Computed values

With HSE06-D3(BJ)//r²SCAN+rVV10, we obtain for the etch step (*Si)SiF3 + HF(g) → *SiH + SiF4(g) (HF breaking the last Si-Si back bond; once the site has reacted with 2 F2) on Si(111), with one F on each top Si atom (1.15 nm² cell) (remark: not checked against measurements; an adsorbed atom starts beneath the surface) an adsorption energy before reaction (negative if bound) of -0.15 eV, a reaction energy (from the separated reactants to the separated products) of -1.85 eV, a reaction energy (from the separated reactants to the adsorbed products, before desorption) of -2.15 eV and a desorption energy of the gaseous product of 0.30 eV.
With r²SCAN+rVV10, we obtain for the reaction Si-H* + SiH2Cl2 → Si-SiH2Cl* + HCl (ligand exchange on a hydrogen-ended surface) on Si0.5Ge0.5 (100) (2x1, H termination, 1 H/dimer atom) (1.22 nm² cell) (remark: not checked against measurements; one random arrangement of the alloy) an adsorption energy before reaction (negative if bound) of -0.29 eV, a reaction energy (from the separated reactants to the separated products) of 0.65 eV, a reaction energy (from the separated reactants to the adsorbed products, before desorption) of 0.45 eV and a desorption energy of the gaseous product of 0.21 eV.
Calculations on the etch step (*O)2Si(OH)2 + HCl(g) → (*O)2SiCl(OH) + H2O(g) (HCl replacing OH) on amorphous SiO2 with 4.1 OH per nm² (at a site where one Si atom starts bonded to O at 1.60, O at 1.63, O at 1.64, O at 1.64 Å, 1.45 nm² cell) with ωB97M-V//r²SCAN+rVV10 with a CCSD(T) cluster correction (remark: not checked against measurements; one patch of a glass that a learned potential made; one site of one small amorphous model; the surface is metastable, as it has a lower form) yield an adsorption energy before reaction (negative if bound) of -0.29 eV, a reaction energy (from the separated reactants to the separated products) of 0.33 eV, a reaction energy (from the separated reactants to the adsorbed products, before desorption) of 0.23 eV and a desorption energy of the gaseous product of 0.09 eV.
With RPBE//r²SCAN+rVV10, we obtain for the etch step (*N)2(*NH)Si(CF3) + H2O(g) → (*N)2Si(CF3)(OH) + *NH2 (H2O breaking the Si-N back bond (to *NH)) on β-Si3N4(0001) surface with 6.0 NH2 and 6.0 NH groups per nm² (1.50 nm² cell) (remark: not checked against measurements) an adsorption energy before reaction (negative if bound) of -0.02 eV and a reaction energy (from the separated reactants to the product) of 2.24 eV.